{"formula": "Ir1 Se1 Sn1", "sg": "P21/c", "case": "(001)-oriented surface, 8.9 Å film", "xc": "LDA", "remark": "doubtful: it includes the strain energy of another functional's geometry", "γ_surf [J/m²]": 1.3}
{"formula": "O1 Y1", "sg": "R-3m", "case": "(11-20)-oriented surface, 10.7 Å film", "xc": "LDA", "remark": "doubtful: it includes the strain energy of another functional's geometry", "γ_surf [J/m²]": 1.1}
{"formula": "Hf1 Pt2 Sc1 Sr1", "sg": "I-4m2", "case": "(100)-oriented surface, 9.1 Å film", "xc": "MACE-MPA-0 (machine-learned potential)", "γ_surf [J/m²]": 1.1}
{"formula": "Ir1 La2 Mg1 O6", "sg": "P21/c", "case": "(010)-oriented surface, 5.6 Å film", "xc": "MACE-MPA-0 (machine-learned potential)", "γ_surf [J/m²]": 1.1}
{"formula": "Co2Cu2Al", "sg": "I4/mmm", "case": "(101) surface, 8.2 Å film", "xc": "GGA-PBEsol", "γ_surf [J/m²]": 2.2}
{"formula": "Ca1 I1 N1 Sr1", "sg": "R-3m", "case": "(11-20)-oriented surface, 3.9 Å film", "xc": "HSE", "γ_surf [J/m²]": 0.3}
{"formula": "In3 Mg3 Ni1 Rh2", "sg": "P-62m", "case": "(10-10)-oriented surface, 6.5 Å film", "xc": "GGA-PBEsol", "γ_surf [J/m²]": 1.4}
{"formula": "SrRh2Sn2", "sg": "I4/mmm", "case": "(101) surface, 4.1 Å film", "xc": "MS-PBEl", "remark": "doubtful: it includes the strain energy of another functional's geometry", "γ_surf [J/m²]": 1.1}
{"formula": "Ag1 Au2 Zn1", "sg": "P4/mmm", "case": "(110)-oriented surface, 4.2 Å film", "xc": "r2SCAN+D3(BJ)", "γ_surf [J/m²]": 1.2}
{"formula": "VNi", "sg": "P4/mmm", "case": "(110) surface, 7.0 Å film", "xc": "MEAM (force field)", "γ_surf [J/m²]": 2.1}
{"formula": "Nb1 Ti2", "sg": "I4/mmm", "case": "(001)-oriented surface, 13.1 Å film", "xc": "HISS", "remark": "doubtful: it includes the strain energy of another functional's geometry", "γ_surf [J/m²]": 1.8}
{"formula": "Ge1 Ti2", "sg": "I4/mmm", "case": "(001)-oriented surface, 14.3 Å film", "xc": "LDA", "remark": "doubtful: it includes the strain energy of another functional's geometry", "γ_surf [J/m²]": 1.7}
{"formula": "Mg1 Sc1 Zn3", "sg": "Cmcm", "case": "(001)-oriented surface, 8.7 Å film", "xc": "MACE-MPA-0 (machine-learned potential)", "γ_surf [J/m²]": 1.1}
{"formula": "C5 Hf4 Nb1", "sg": "I4/m", "case": "(100)-oriented surface, 3.6 Å film", "xc": "PET-OMat-S (machine-learned potential)", "γ_surf [J/m²]": 2.5}
{"formula": "Cu2 Ga1 La2", "sg": "P4/mbm", "case": "(101)-oriented surface, 5.2 Å film", "xc": "optB86b-vdW", "remark": "doubtful: it includes the strain energy of another functional's geometry", "γ_surf [J/m²]": 1.1}
{"formula": "Nb4 Rh1", "sg": "R-3m", "case": "(11-20)-oriented surface, 9.1 Å film", "xc": "rev-vdW-DF2", "remark": "doubtful: it includes the strain energy of another functional's geometry", "γ_surf [J/m²]": 2.4}
{"formula": "Ge1 Hf2 Ni1 Si1", "sg": "C2/m", "case": "(010)-oriented surface, 3.9 Å film", "xc": "PET-OMat-S (machine-learned potential)", "γ_surf [J/m²]": 2.0}
{"formula": "Cu8 Ni1", "sg": "I4/mmm", "case": "(001)-oriented surface, 5.3 Å film", "xc": "MEAM (force field)", "γ_surf [J/m²]": 1.4}
{"formula": "MgFe6Ge4", "sg": "R-3m", "case": "(0001) surface, 6.5 Å film", "xc": "SevenNet-l3i5 (machine-learned potential)", "γ_surf [J/m²]": 1.4}
{"formula": "BaLaBi", "sg": "I4/mmm", "case": "(100) surface, 4.9 Å film", "xc": "r2SCAN+D4+SOC", "remark": "doubtful: it includes the strain energy of another functional's geometry", "γ_surf [J/m²]": 0.6}
{"formula": "Ti1 Zn1", "sg": "P4/mmm", "case": "(101)-oriented surface, 13.5 Å film", "xc": "GGA-PBEsol", "γ_surf [J/m²]": 2.0}
{"formula": "Ge2 Sr1", "sg": "R-3m", "case": "(11-20)-oriented surface, 8.2 Å film", "xc": "GGA-PBEsol", "γ_surf [J/m²]": 0.7}
{"formula": "Au1 Cu1 Sr2", "sg": "P21/m", "case": "(010)-oriented surface, 8.9 Å film", "xc": "PET-OMat-S (machine-learned potential)", "γ_surf [J/m²]": 0.5}
{"formula": "Li2 S4 Si1 Zn1", "sg": "I-4", "case": "(100)-oriented surface, 11.1 Å film", "xc": "r2SCAN+D4", "γ_surf [J/m²]": 0.7}
{"formula": "Pt3 Sn4", "sg": "C2/m", "case": "(110)-oriented surface, 8.0 Å film", "xc": "r²SCAN", "γ_surf [J/m²]": 1.0}
{"formula": "Co1 Rh1", "sg": "I41/amd", "case": "(110)-oriented surface, 9.0 Å film", "xc": "MACE-MPA-0 (machine-learned potential)", "γ_surf [J/m²]": 2.4}
{"formula": "Ge1 Ni4 Si1 Sr2", "sg": "P-3m1", "case": "(10-10)-oriented surface, 10.5 Å film", "xc": "HSE", "remark": "doubtful: it includes the strain energy of another functional's geometry", "γ_surf [J/m²]": 1.4}
{"formula": "SrPt2SnAs", "sg": "P21/m", "case": "(100) surface, 9.1 Å film", "xc": "HSE", "remark": "doubtful: it includes the strain energy of another functional's geometry", "γ_surf [J/m²]": 0.7}
{"formula": "Ni2 Pt1 Si3", "sg": "R3m", "case": "(11-20)-oriented surface, 7.4 Å film", "xc": "r²SCAN", "remark": "doubtful: the cells may differ in a second way, such as a distortion that only some of them made, so their differences needn't come from the stated change", "γ_surf [J/m²]": 1.5}
{"formula": "Co3 Ni8", "sg": "C2/m", "case": "(100)-oriented surface, 3.8 Å film", "xc": "HSE", "remark": "doubtful: it includes the strain energy of another functional's geometry", "γ_surf [J/m²]": 1.8}
{"formula": "InAu3Sn", "sg": "Pmmn", "case": "(100) surface, 11.1 Å film", "xc": "PBEsol+D3(BJ)", "remark": "doubtful: it includes the strain energy of another functional's geometry", "γ_surf [J/m²]": 1.3}
{"formula": "Mg5 S4 Se1", "sg": "I4/mmm", "case": "(100)-oriented surface, 3.7 Å film", "xc": "HSE", "γ_surf [J/m²]": 0.6}